DFT results

We ran DFT (PBEsol) on Li$_{2}$BiAsF$_{12}$ (space group P-1) and found that its energy of formation is -2.19 eV per atom. We ran DFT (PBEsol) on ReTcB$_{4}$ (space group C2/m) and found that its energy of formation is -0.47 eV per atom. We ran SevenNet-0 (machine-learned potential) on Mg$_{2}$TiSiO$_{6}$ (space group R3) and found that its energy of formation is -2.83 eV per atom. When Ti$_{2}$Ru$_{4}$IrAl$_{3}$ (space group P4mm) is calculated with DFT (PBE) (remark: doubtful: it includes the strain energy of another functional's geometry), the energy of formation is -0.78 eV per atom. When ZnAu$_{2}$Sb$_{2}$ (space group I4/mmm) is calculated with DFT (PBEsol), the energy of formation is 0.18 eV per atom. When WMoS$_{2}$Te$_{2}$ (space group P-6m2) is calculated with r2SCAN meta-GGA (remark: doubtful: it includes the strain energy of another functional's geometry), the energy of formation is -0.49 eV per atom. We ran DFT (PBE) on HgSnS$_{2}$ (space group P4mm) (remark: doubtful: it includes the strain energy of another functional's geometry) and found that its energy of formation is -0.06 eV per atom. We ran DFT (PBE) on NaLaZr2O6 (space group Pmma) (Pmma order with 67% unlike pairs) and found that its energy of formation is -3.21 eV per atom. When SbAlPAs (space group Cc) is calculated with DFT (PBEsol), the energy of formation is -0.08 eV per atom. When FeCoSn$_{2}$ (space group P2$_{1}$) is calculated with DFT (PBEsol), the energy of formation is 0.06 eV per atom. We ran DFT-LDA on Sb2STe2 (space group Cm) (remark: doubtful: it includes the strain energy of another functional's geometry) and found that its energy of formation is -0.10 eV per atom. We ran MACE-MPA-0 (machine-learned potential) on Ba$_{4}$PbHf$_{5}$O$_{15}$ (space group P4/mmm) and found that its energy of formation is -3.36 eV per atom. We ran rev-vdW-DF2 on TiHfSe4 (space group P-3m1) and found that its energy of formation is -1.23 eV per atom. We ran PET-MAD-S 1.6 (machine-learned potential) on HfSi$_{7}$C$_{8}$ (space group P3m1) and found that its energy of formation is -0.26 eV per atom. We ran LAK on Li$_{2}$SnWO$_{6}$ (space group P4/m) (remark: doubtful: it includes the strain energy of another functional's geometry) and found that its energy of formation is -2.17 eV per atom. We ran PET-MAD-S 1.6 (machine-learned potential) on CdBeF$_{4}$ (space group Cmmm) and found that its energy of formation is -2.76 eV per atom. We ran r2SCAN meta-GGA on GaAlBAs$_{3}$ (space group P3m1) and found that its energy of formation is -0.20 eV per atom. When PbSiCSn (space group R3m) is calculated with vdW-DF-cx (remark: doubtful: it includes the strain energy of another functional's geometry), the energy of formation is 0.19 eV per atom. We ran PET-OMAD-S+D3(BJ) (machine-learned potential) on PtSn$_{2}$Nb$_{2}$S$_{10}$ (space group Cm) and found that its energy of formation is -0.74 eV per atom. When In3GaAlP5 (space group Cm) is calculated with revPBE+D3(BJ) (remark: doubtful: it includes the strain energy of another functional's geometry), the energy of formation is -0.28 eV per atom. We ran DFT (PBE) on V3NbC3Si (space group Immm) and found that its energy of formation is -0.02 eV per atom. We ran DFT (PBE) on Fe$_{2}$PtNi (space group I4/mmm) and found that its energy of formation is -0.20 eV per atom. We ran DFT (PBEsol) on W3MoO12 (space group Amm2) and found that its energy of formation is -2.15 eV per atom. When Hg2SnSe2Te (space group I4/mmm) is calculated with DFT (PBEsol) (remark: doubtful: it includes the strain energy of another functional's geometry), the energy of formation is -0.15 eV per atom. When MoNbCN (space group R3m) is calculated with r2SCAN meta-GGA, the energy of formation is -0.56 eV per atom. When CaPb$_{2}$PSb (space group P3m1) is calculated with DFT-LDA (remark: doubtful: it includes the strain energy of another functional's geometry), the energy of formation is -0.42 eV per atom. We ran RPBE on MgCo3O4 (space group P3m1) (remark: doubtful: it includes the strain energy of another functional's geometry) and found that its energy of formation is -1.04 eV per atom. We ran SevenNet-0 (machine-learned potential) on Al1 O6 Pr2 Ti1 (space group R$\bar{3}$) and found that its energy of formation is -3.20 eV per atom. When HgBa$_{2}$FeO$_{4}$ (space group P4/mmm) is calculated with DFT (PBEsol), the energy of formation is -1.87 eV per atom. We ran DFT (PBE) on a sheet of LaScGeI2 and found that its energy of formation is -1.27 eV per atom. When Ru6GeSn (space group R-3m) is calculated with DFT (PBEsol), the energy of formation is 0.17 eV per atom. We ran r2SCAN meta-GGA on Ga$_{3}$N$_{2}$P (space group P3m1) and found that its energy of formation is -0.38 eV per atom.